rev-vdW-DF2 run on CH3NCH2 adsorbed on δ-Ni2Si(100) (b < a < c setting) with Ni termination finished: smallest bond length between N of the adsorbate and Ni of the surface = 1.93 Å, longest C-H bond length in the adsorbate = 1.10 Å, longest C-N bond length in the adsorbate = 1.47 Å